DFT results

According to rev-vdW-DF2, cyclo[C(CH3)CH2CH2CHCH]* on Rh(211) has a shortest bond from adsorbate C to surface Rh of 2.11 Å and a longest C-C bond length within the adsorbate of 1.55 Å.

At the rev-vdW-DF2 level, CH3C(CH2)OH on the mixed aluminum/rhodium-terminated RhAl (110) surface shows a shortest bond from adsorbate C to surface Rh of 2.21 Å, a shortest bond from adsorbate O to surface Al of 2.10 Å, a longest C-C bond length within the adsorbate of 1.51 Å and a C-O bond length within the adsorbate of 1.46 Å.